Calculations on a Zn atom (neighbours O at 1.93, 2.04 and 2.04 Å; H at 1.69 Å; nearest metal Zn at 2.70 Å; 1.69 Å from the defect) at an O vacancy holding one H (charge 0; as H on metal; the missing O was bonded to 1 Ga and 3 Zn; nearest metals Zn at 1.7 Å, Zn at 1.9 Å, Ga at 2.1 Å, Zn at 2.2 Å and In at 3.4 Å) in amorphous-phase InGaZnO$_4$ with LAK on r2SCAN geometries (remark: not checked against measurements; a learned potential made the glass; it may ionize in a larger cell; the isotropic part lacks core polarization; this form is never the stable one in HSE06) yield a ⁶⁷Zn Fermi contact coupling constant of -22.3 MHz, a principal value of A(⁶⁷Zn) with the smallest magnitude of -12.7 MHz, a ⁶⁷Zn hyperfine coupling A$_{yy}$ (intermediate-magnitude principal value) of -23.0 MHz and a largest-magnitude principal component of the zinc-67 hyperfine interaction of -31.3 MHz. With r2SCAN, we obtain for a Zn atom (neighbours O at 1.92, 1.96, 2.05 and 2.08 Å; nearest metal Ga at 2.82 Å; 5.16 Å from the defect) at an O vacancy (charge +1; the missing O was bonded to 2 Ga and 1 Zn; nearest metals Ga at 1.9 Å, Zn at 2.2 Å, Ga at 2.7 Å, Ga at 3.1 Å and Ga at 3.3 Å) in amorphous Ga-Zn mixed oxide with a molar Ga-to-Zn ratio of 2:1 (remark: not checked against measurements; a learned potential made the glass; the isotropic part lacks core polarization; this form is never the stable one in HSE06) a ⁶⁷Zn Fermi contact coupling constant of 16.6 MHz, a principal value of A(⁶⁷Zn) with the smallest magnitude of 15.7 MHz, a ⁶⁷Zn hyperfine coupling A$_{yy}$ (intermediate-magnitude principal value) of 16.1 MHz and a largest-magnitude principal component of the zinc-67 hyperfine interaction of 18.0 MHz.